ordered W0.25Mo0.75Ni (P-6m2, hexagonal), keeping the WMo3Ru4 lattice; DFT-PBE; density of states within about 0.2 eV of the Fermi energy: 1.142 states/eV per atom
CoPtAl6 (P-6m2); DFT-r2SCAN; density of states within about 0.2 eV of the Fermi energy: 0.330 states/eV per atom